Calculated properties

According to r²SCAN, SrEuAg₂Cu₂Ge₄ (space group C222, no. 21) has a volume of 19.6 Å³/atom. At the r²SCAN level, a neutral Cr_Nb center in NbWCrN₃ (space group Cm, no. 8) (calculated in a cell of 24 atoms) shows a density of states within about 0.4 eV of the Fermi level of 0.255 states/eV per atom, a spin polarisation near the Fermi level of 23.88 %, a net spin moment of the cell of 1.077 μB and a largest spin moment on one atom of 3.106 μB. At the r²SCAN level, a Ge_Bi center (next to 4 Bi and 4 La) in LaGaBi₂ (space group P6/mmm, no. 191) (1 in every 24 substituted) shows a density of states within about 0.4 eV of the Fermi level of 0.317 states/eV per atom. According to HSE, a Bi_Ti center in HfTi₄N₄ (space group I4/m, no. 87) (1 in every 16 substituted) has a density of states within about 0.4 eV of the Fermi level of 0.329 states/eV per atom. At the HSE03 level, a neutral Ca vacancy in Ca2Ga7Ge (space group P-4m2) (30-atom cell) shows a density of states within about 0.4 eV of the Fermi level of 0.220 states/eV per atom. According to GGA-PBEsol, Ti₉In₃O₂ (space group P3̄m1, no. 164) has a density of states within about 0.4 eV of the Fermi level of 1.071 states/eV per atom. According to HSE, a neutral Hᵢ center in BaPt₂Zn₂ (space group I4/mmm, no. 139) (calculated in a cell of 25 atoms) has a density of states within about 0.4 eV of the Fermi level of 0.279 states/eV per atom. At the SevenNet-l3i5 (machine-learned potential) level, Pd₃In₂As (space group Cmc2₁, no. 36) shows an energy of formation of -0.47 eV/atom. At the r²SCAN level, Sc₂GaAlAs₄ (space group Amm2, no. 38) shows a density of 3.932 g/cm³, a mean distance to the nearest neighbour of 2.520 Å, a lattice constant a of 4.110 Å, a lattice constant b of 8.219 Å, a lattice constant c of 12.16 Å and a mean distance from Sc to its 4 nearest neighbours of 2.629 Å. According to GGA-PBEsol, a neutral v_Hg center in Cu₂HgSnS₂Te₂ (space group C2, no. 5) (calculated in a cell of 32 atoms) has a density of states within about 0.4 eV of the Fermi level of 0.381 states/eV per atom. At the HSE level, KNaMg₂P₂ (space group P4mm, no. 99) shows a calculated widest gap near the Fermi level of 2.193 eV and a calculated gap between filled and empty levels of 2.193 eV. According to rev-vdW-DF2, Pd₃Au₃Cu₂ (100) (space group Immm, no. 71) (film thickness 7.8 Å) has a work function of 5.37 eV. At the optPBE-vdW level, a neutral Ti vacancy in ZrTiMo2Si4 (space group Pmm2) (32-atom cell, from the pure elements) (remark: doubtful: it includes the strain energy of another functional's geometry) shows a defect formation energy of 2.49 eV. According to GGA-PBEsol, the (100) surface of TiPd2Au4 (space group C2/m) (13.5 Å film) has a work function of 4.90 eV. According to HSE, a neutral Sᵢ center in InGaS₂ (space group I4/mcm, no. 140) (calculated in a cell of 32 atoms) has a density of states within about 0.4 eV of the Fermi level of 0.067 states/eV per atom. According to GGA-PBEsol, a neutral v_P center (site 4 of 6) in Ga₇AlP₈ (space group Pm, no. 6) (pure-element reservoirs, 32-atom supercell) has a defect formation energy of 3.58 eV. At the GGA-PBEsol level, P substituting for Se in Cd2HgS2Se (space group Imm2) (1 in 5) (remark: doubtful: the moment doesn't fit the electron count, so bands are partly filled on this k-mesh) shows a calculated gap between filled and empty levels of 0.000 eV. At the r²SCAN+rVV10 level, Ta substituting for Re in Ba2CoReO6 (space group Fm-3m) (1 in 4) (remark: not the ground state) shows a net spin moment of the cell of 10 μB and a largest spin moment on one atom of 2.604 μB. According to HSE, SrPtO₃ (112̄0) (space group R3̄, no. 148) (film thickness 8.3 Å) has an ionization energy of 5.54 eV. At the BLYP level, Pt₃Pd₂Zn₄ (101̄0) (space group P3̄m1, no. 164) (film thickness 11.1 Å) shows a work function of 4.37 eV. At the rev-vdW-DF2 level, Sr4Au2N (space group I4/mmm) shows a density of states within about 0.2 eV of the Fermi level of 0.463 states/eV per atom. At the r²SCAN level, HgZnSe₂ (space group Pna2₁, no. 33) shows a mean electron mass of 0.05 m_e. At the N12 level, As substituting for Ge in V4GaGe (space group P4/mmm) (1 in 4) shows a density of states within about 0.4 eV of the Fermi level of 0.775 states/eV per atom. According to HSE, CdSn₃Te₄ (space group P4/mmm, no. 123) has a density of states within about 0.2 eV of the Fermi level of 0.098 states/eV per atom.